First-principles data

Calculations on V6FeAl (space group Amm2) with r2SCAN yield an average spin moment per Fe atom including induced moments of 1.68 Bohr magnetons.